Calculated properties

ScRuSi (Pnma) by r²SCAN → 300 K resistivity of 8-nm-wide square nanowires calculated with the r²SCAN functional 52.2 μΩ-cm